{"formula": "NV⁻ center in 3C-SiC under (+1.45, +1.45, −1.1)% strain", "xc": "r2SCAN with broken-symmetry determinants", "singlet–triplet gap (ES − ET) [eV]": 0.18}